Calculated properties

HSE06 gives H at an interstitial site in amorphous InGaZnO<sub>4</sub> formed by cooling at 3 K/ps (mean of the values at the individual sites) (remark: a learned potential made the glass; not checked against measurements; some of its traps are shallow in r2SCAN, and may ionise in a larger cell) an energy as a hydroxyl beside two trapped electrons less that as a hydride (charge -1) of -0.29 eV.